host O atom near the interface of a-Al2O3 on a-In3GaZn2O8, 4.2 Å into the amorphous In3GaZn2O8 from interface 2, total charge +1, reaction: O-H → H on another O, sought towards the channel's middle by HISS (remark: one path at one site in one model; not checked against measurements) → activation energy of the forward reaction 0.31 eV
Si dangling bond (backed by two O and one Ge) near the interface of SiO2 on Ge(001), 1.1 Å into the amorphous SiO2 from interface 2, total charge 0, reaction: Si• + HF → Si-F + H by RPBE (remark: one path at one site in one model; the released atom ends up bonded, not free; not checked against measurements) → activation energy of the forward reaction 0.04 eV